Calculated properties

Within optB88-vdW//rev-vdW-DF2, the reaction Ir(CH2CHCH2)* → Ir(CH2CHCH)* + H* on Al/Ir-terminated IrAl(110) (remark: this method puts whole depositions too far uphill) is found to have a reaction energy at infinite separation of the adsorbed species of 0.01 eV.
the reaction Rh(MeCp)(chd)* → Rh(cyclo[C(CH2)CHCHCHCH])(chd)* + H* on Rh(211) (chd: 1,3-cyclohexadiene) was studied in harmonic transition-state theory on RPBE//rev-vdW-DF2, where its 200 °C forward rate constant, log10(k/s⁻¹) equals 7.7, its 300 °C forward rate constant, log10(k/s⁻¹) equals 8.6, its 400 °C forward rate constant, log10(k/s⁻¹) equals 9.2 and its log10 of the reaction probability per gas-surface collision at 300 °C equals -9.3.
Within transition-state theory on r²SCAN+rVV10, dicarbonyl(methylcyclopentadienyl)(nitrosyl)molybdenum adsorbed on a full inhibitor layer of acetic acid (bound by AcOH + OH* → C2H3O2* + H2O; 5.4 per nm²), less one molecule per cell, on amorphous Al2O3 with 7.2 OH/nm² (slab cell with a surface area of 1.11 nm²) (remark: not checked against measurements; one patch of a glass that a learned potential made; the reference layer relaxed to a lower form; the slab has a lower form; with estimated vibrations) is found to have an Arrhenius activation energy for molecular desorption (250 °C) of 0.78 eV, a log10(ν_des / s⁻¹) for desorption of the intact molecule at 250 °C of 17.9, a common logarithm of k_des in s⁻¹ for the molecularly adsorbed species leaving intact at 150 °C of 8.6, a common logarithm of k_des in s⁻¹ for the molecularly adsorbed species leaving intact at 250 °C of 10.4 and a common logarithm of k_des in s⁻¹ for the molecularly adsorbed species leaving intact at 350 °C of 11.6.
Mo substituting for Al at the Σ5 (210)[001] symmetric tilt grain boundary in L12 Al3Sc (one solute atom per 1.12 nm²) was studied in RPBE (remark: not checked against measurements), where its lowest segregation energy, referenced to a substitutional site in bulk Al3Sc (negative values favour segregation) equals -0.75 eV.
Within r²SCAN-D4//ωB97X-D3(BJ), the gas-phase silylation AlH(CH3)2 + SiHCl3 → AlH(SiCl3)(CH3) + CH4 (remark: not checked against measurements) is found to have a ΔH‡ (298 K, singlet path, vs. separated reactants) of 93.0 kJ mol⁻¹.
BH* → B* + H* on O-precovered Mo(110) (8.0 O/nm²) (lateral cell area: 1.12 nm²) was studied in rev-vdW-DF2 (remark: this method missed its lab check on clean surfaces' barriers; the barrier may be too high, as the path starts above the reactants' lowest state), where its energy barrier for the surface reaction from the adsorbed initial state equals 0.50 eV, its reverse barrier referenced to the products adsorbed separately equals 0.44 eV and its transition-state destabilisation relative to the clean surface, both energies referenced to the gas (positive = less stable) equals 0.52 eV.
A Zn atom (bonded to 4 O at 1.93 to 2.03 Å; 2.4 Å from the defect's centre; 1.9 Å into the amorphous In3GaZn2O8 from the interface) at an O vacancy with added 2 H (charge +4; 2.0 Å into the amorphous In3GaZn2O8 from the interface) in a stack of a-Al2O3/a-In3GaZn2O8 stack was studied in r²SCAN ΔSCF on HSE06 geometries (remark: atoms' shifts narrowly missed their lab check; one small model of the interface; includes a wider rearrangement of the stack; the passivant doesn't stay bonded at the defect), where its Zn 2p CLS vs. the same atom with the defect absent equals 1.12 eV.
Within a mean-field microkinetic model on optB88-vdW//rev-vdW-DF2 (worse than guessing on published processes), three-step thermal Ru ALD (Ru(DMBD)(CO)3 → O3 → H2) on Ru(0001) (doses: 10 Pa for 2 s then 100 Pa for 10 s then 100 Pa for 10 s, with 5 s purges, dmbd: 2,3-dimethylbutadiene) (remark: this model missed its lab check; the model has no sink for the precursor's carbon, so any that stays limits growth; no growth of Ru, with solid RuO2 favoured; that may be false, as this functional puts deposition too far uphill) is found to have a net Ru GPC at 100 °C of 0.00 atoms/nm².
Within HSE06-D3//r²SCAN+rVV10, Hf(NMe2)4 adsorbed on bare GaAs(110) (0.74 intact molecules per nm²) (remark: the same calculation in r2SCAN+rVV10 missed its lab check) is found to have an electronic adsorption energy ΔE_ads, exothermic negative of -2.26 eV.
the AuCl⁻ + C2H4 channel of dissociative attachment to AuCl(C2H4) in the gas phase was studied in CCSD(T)//ωB97X-D3(BJ) (remark: not checked against measurements), where its thermochemical onset at 0 K equals -0.08 eV.
Within PBE0-D3(BJ)/SMD//B3LYP-D4 with 12 explicit outer waters, the aqueous equilibrium [SbCl3(H2O)] + Cl⁻ ⇌ [SbCl4(H2O)]⁻ (remark: the same calculation in ωB97M-V/SMD missed its lab check; the method's mean absolute error on like measurements is 2.2 log units) is found to have a binding constant expressed as log10 K at 25 °C of 0.2.
the reaction CH3NCH2* → CH3NCH* + H* on Si-terminated NiSi2(111) was studied in optB88-vdW//rev-vdW-DF2 (remark: the same calculation in rev-vdW-DF2 missed its lab check), where its energy barrier for the surface reaction from the adsorbed initial state equals 0.86 eV and its saddle-point energy with respect to the gaseous reactant equals -0.55 eV.
A surface Ge atom (bonded to 3 Ge, and to C of the adsorbate; 0.4 Å below the adsorbate-free surface's top heavy atom) beside reacted ZnEt2 (split into C2H5Zn (on Ge) and C2H5 (on Ge)) on clean (100) surface of germanium with p(2×2) ordering of buckled dimers (surface coverage 0.78 nm⁻²) was studied in HSE06 ΔSCF on r²SCAN+rVV10 geometries (remark: its lab check passed, but had no case like this; a 3p hole stands in for the 3d one; other products may be lower), where its Ge 3d5/2 XPS peak position on a binding-energy scale zeroed at the adsorbate-free surface's vacuum level and calibrated with one measured line equals 34.00 eV and its Ge 3d5/2 core-level shift with respect to the substrate line equals 0.18 eV.
Within harmonic transition-state theory on RPBE//rev-vdW-DF2, the reaction Cu(hfac)(cod)* + O* → Cu(CF3C(O)CC(CF3)O)(cod)* + OH* on Cu(111) (cod: 1,5-cyclooctadiene, hfac: hexafluoroacetylacetonate) (remark: the barrier may be too low, as DFT didn't follow the whole path) is found to have a log10(k_f/s⁻¹) at 200 °C, per site at unit coverages of 4.8, a log10(k_f/s⁻¹) at 300 °C, per site at unit coverages of 6.2, a log10(k_f/s⁻¹) at 400 °C, per site at unit coverages of 7.1 and a base-10 logarithm of the per-site reverse rate constant in s⁻¹ at 300 °C and unit coverages of 9.5.
The etch step (*Si)SiBr3 + Br2(g) → *SiBr + SiBr4(g) (Br2 breaking the last Si-Si back bond) on Si(111) with a full layer of H, one on each top Si atom (A = 1.15 nm² per surface cell) was studied in r²SCAN+rVV10 (remark: this method missed its lab check on barriers; a lower path may exist), where its reaction barrier with respect to the adsorbed reactant equals 1.43 eV, its E_TS relative to the separated reactants equals 1.08 eV, its reverse barrier from the adsorbed products equals 3.80 eV and its highest overall barrier between any state and a later state, with the desorption step counted equals 1.43 eV.
Within r2SCAN meta-GGA, (111) cleavage of cubic CoSi2 (cobalt disilicide) [Fm-3m] (fluorite structure, cleaved between atomic layers 1.53 Å apart, both surfaces Si-terminated) is found to have a rigid decohesion energy at an opening of 0.15 Å of 0.166 J/m^2, a rigid decohesion energy at an opening of 0.3 Å of 0.543 J/m^2, a rigid decohesion energy at an opening of 0.45 Å of 1.004 J/m^2, a rigid decohesion energy at an opening of 0.6 Å of 1.466 J/m^2, a rigid decohesion energy at an opening of 0.8 Å of 2.018 J/m^2 and a rigid decohesion energy at an opening of 1.05 Å of 2.556 J/m^2.